Task: estimate the PBEsol result for HgZn3Te4 (I-42m).
Answer: elastic constant C13 39.25 GPa, elastic constant C33 66.09 GPa, elastic constant C44 28.60 GPa, Poisson's ratio (Hill average) 0.309, longitudinal speed of sound in a polycrystal 3.456 km/s and transverse speed of sound in a polycrystal 1.817 km/s

Task: estimate the optB88-vdW result for Ag$_3$AlLa$_2$ (Fmmm) ([001], [010] shear strain component = +6.75%).
Answer: calculated band gap 0.0 eV

Q: What does r2SCAN give for Fe$_6$Ge$_6$Mn (P6/mmm) (uniaxial strain ε = +2% along [11$\bar{2}$0])?
A: The density of states within about 0.4 eV of the Fermi level is 0.456 states/eV per atom, the spin polarisation near the Fermi level is -21.04 %, the largest spin moment on one atom is 3.955 μB, the energy relative to the unstrained cell is 3.525 meV/atom and the uniaxial stress, positive in tension is 4.145 GPa.

Q: What does PBEsol give for Mo6Al7 (R-3m) (+2% uniaxial strain along [0001], other dimensions held)?
A: The density of states within about 0.4 eV of the Fermi level is 0.587 states/eV per atom, the energy relative to the unstrained cell is 6.436 meV/atom and the uniaxial stress, positive in tension is 6.903 GPa.